{"formula": "WPt2 intermetallic", "sg": "P6_3/mmc", "case": "(0001) face", "xc": "r2SCAN", "workfunction [eV]": 4.5}